Calculated properties

When mobile electrons in chalcopyrite copper indium sulfide (space group I4̄2d) is calculated with HSE06 with spin–orbit coupling, the Seebeck coefficient at 900 K (doping 1e+18 per cm³) is -401 μV/K, the Seebeck coefficient at 900 K (doping 1e+19 per cm³) is -214 μV/K and the Seebeck coefficient at 900 K (doping 1e+20 per cm³) is -79 μV/K.